Simulation summary

Crystal	Space group	Method	Result
FrPO$_2$N$_2$H$_4$	P4$_3$2$_1$2	r²SCAN	principal component of the electric field gradient at the francium site -4.33 ×10²¹ V/m²; EFG asymmetry parameter η at the Fr site 0.70; principal component of the electric field gradient at the phosphorus site -4.09 ×10²¹ V/m²; EFG asymmetry parameter η at the P site 0.78; principal component of the electric field gradient at the oxygen site 7.55 ×10²¹ V/m²; EFG asymmetry parameter η at the O site 0.19
Sc$_2$Fe	C2/m	r²SCAN	principal component of the electric field gradient at the iron site 2.44 ×10²¹ V/m²; EFG asymmetry parameter η at the Fe site 0.70